First-principles data

| Compound | Space group | System | Functional | Remark | Effective activation energy for diffusion along c via the Ca antisite-vacancy pair at 300 °C (formation + migration) [eV] |
|---|---|---|---|---|---|
| CaSi2 | R-3m | 0.2 at.% excess Ca | RPBE + dilute-defect thermodynamics | the same calculation in r2SCAN missed its lab check on diffusion in compounds; a lower path may exist; may not be converged with the cell's size | 3.33 |